{"compound": "ZnIn3AsSe4", "space_group": "R3m", "method": "an optimally tuned hybrid with spin-orbit coupling", "computed band gap [eV]": 2.14}
{"compound": "Sc2Os3Si", "space_group": "P63/mmc", "system": "(0001) surface", "method": "r²SCAN", "surface energy [J/m2]": 1.89}
{"compound": "monoclinic BaSbAs", "space_group": "P2₁/m, monoclinic", "method": "r²SCAN+rVV10", "computed band gap [eV]": 0.00}
{"compound": "orthorhombic SrLa₂O₄", "space_group": "Pnma, orthorhombic", "method": "r²SCAN", "bulk modulus [GPa]": 86}
{"compound": "Cu3Au-type Mn₃Sb", "method": "r²SCAN+DMFT at 600 K with a fixed double counting, paramagnetic, with an assumed rate for phonons", "resistivity at 600 K by DMFT [μΩ cm]": 212, "paramagnet's Seebeck coefficient at 600 K by DMFT [μV/K]": 10}
{"compound": "ScAsS3", "space_group": "Cmc21", "method": "DD-r²SCANH with spin-orbit coupling", "computed band gap [eV]": 1.69}
{"compound": "rhombohedral BiScSe₂", "space_group": "R-3m, rhombohedral", "method": "r²SCAN+rVV10, for the best-conducting or the mean polarisation", "photon energy at which transitions between bands give an ε2 of 1 for the best-conducting or the mean polarisation [eV]": 1.22, "energy of the lowest plasmon for the best-conducting or the mean polarisation [eV]": 1.37}
{"compound": "trigonal CaY₃O₂N₂", "space_group": "P3m1, trigonal", "method": "r²SCAN", "shear modulus [GPa]": 12, "Young's modulus [GPa]": 34}